cerium nickel boride CeNiB₄ in I4/mmm, V_{B}[0] defect (4-fold site), 24-atom supercell | WC | near-Fermi-level density of states (DOS, window half-width ≈ 0.4 eV) 0.971 states/eV per atom
tantalum niobium tungsten carbide TaNb₂W₃C₃ in P3m1, Nb_{Ta}[0] defect, 36-atom supercell | HSE06 | near-Fermi-level density of states (DOS, window half-width ≈ 0.4 eV) 0.294 states/eV per atom